Simulation summary

diamond cubic Si in Fd-3m, No. 227, complex of indium on a lattice site and boron on a lattice site (In_Si–B_Si), charge -1, spin 1/2, about C3v symmetry, nucleus: Si with 4 Si at 2.36 Å, 6.33 Å from the atom with the most spin, mean of 3 alike
functional: PBEsol on HSE06 geometries
net unpaired spin inside the atomic Voronoi polyhedron: 0.009 electrons

4H-SiC in P63mc, Cr on Si's site, 4H polytype, charge -1, spin 3/2, on the quasi-cubic site of Si, about Cs symmetry, nucleus: Si with 4 C at 1.86 to 1.90 Å, 3.05 Å from the atom with the most spin, mean of 2 alike
functional: r2SCAN on HSE06 geometries
net unpaired spin inside the atomic Voronoi polyhedron: 0.007 electrons